{"compound": "ordered Mg0.6Zn0.4O", "space_group": "R-3m", "system": "pressurized to 4 GPa", "method": "r²SCAN+rVV10", "mh* (harmonic average over directions) [m0]": 1.216}
{"compound": "TiSi2O6", "space_group": "C2", "system": "(001) plane strained biaxially by +0.75%", "method": "DFT-PBE", "mh* (harmonic average over directions) [m0]": 2.774, "strain-induced change in total energy [meV atom⁻¹]": 0.141, "half-trace of the in-plane stress tensor (compression negative) [GPa]": 0.505}
{"compound": "ordered Sn0.5Si0.5C", "space_group": "P3m1", "system": "[1-100] axis strained uniaxially by +3%", "method": "DFT-PBEsol", "mh* (harmonic average over directions) [m0]": 0.455, "strain-induced change in total energy [meV atom⁻¹]": 10.62, "uniaxial stress (+ tensile, − compressive) [GPa]": 8.648}
{"compound": "Li2TiWO6", "space_group": "P4/m", "method": "WC", "remark": "doubtful", "mh* (harmonic average over directions) [m0]": 1.803}
{"compound": "KCaPbNbO6", "space_group": "F-43m", "method": "revPBE", "remark": "doubtful", "mh* (harmonic average over directions) [m0]": 1.532}
{"compound": "HfPtS2Se2", "space_group": "Pm", "system": "applied [010]–[100] shear of +6.75%", "method": "DFT-PBEsol", "remark": "doubtful: the gap is so narrow that the bands may be inverted", "mh* (harmonic average over directions) [m0]": 0.531}
{"compound": "cubic SrTiO3", "space_group": "Pm-3m", "system": "[001] axis strained uniaxially by +2%", "method": "DFT-PBE", "remark": "doubtful", "mh* (harmonic average over directions) [m0]": 1.221}
{"compound": "BaSrMn2O6", "space_group": "P-6m2", "system": "[1-100] axis strained uniaxially by -1.2%", "method": "DFT-r2SCAN", "remark": "not the ground state; doubtful", "mh* (harmonic average over directions) [m0]": 3.137}